Computed values

[r²SCAN on r²SCAN+rVV10 geometries] Ge(100)-(2×1):H,OH with one of each on every dimer and all OH along the same edge of the row, surface Ge atom (bonded to 3 Ge, and to Cl of the adsorbate; 1.7 Å below the adsorbate-free surface's top heavy atom) beside reacted BCl3 (split into BCl2HO (with OH from the slab, with no bond to the surface) and Cl (on Ge)), at a coverage of 0.78/nm² (remark: other products may be lower): atoms-in-molecules (AIM) charge on Ge in the ground state = 0.45 e, Bader charge on Ge in the core-hole state, including the charge of the hole = 0.19 e